Calculated properties

Within HSE06@PBE, rock-salt BaTe in Fm-3m (+3% biaxial strain in the (110) plane, other dimensions held) is found to have a theoretical E$_{gap}$ of 2.2 eV.